At the DFT (r2SCAN) level, Ag2Ge2LaSr (space group P-3m1) shows an optical dielectric constant (real part, 633 nm) of 0.31 and an imaginary permittivity ε″ at 633 nm of 16.

According to DFT (r2SCAN), AuMgZn (space group Cmcm) has a N_5d(EF) of Au in states/(eV·Au atom) of 0.039 and a N_3d(EF) of Zn in states/(eV·Zn atom) of 0.006.

According to DFT (r2SCAN), Hf2Si4V3 (space group P21/c) has a nearest-neighbour spacing d(Si–Si) of 2.39 angstrom, a minimum V–Si interatomic distance of 2.41 angstrom and a minimum Hf–Si interatomic distance of 2.67 angstrom.

At the DFT (r2SCAN) level, Au2Cu2Pd2Pt (space group C2/m) shows an elastic stiffness C11 of 239 GPa, an elastic stiffness C12 of 166 GPa, an elastic stiffness C13 of 134 GPa, an elastic stiffness C22 of 204 GPa, an elastic stiffness C23 of 156 GPa and an elastic stiffness C33 of 239 GPa.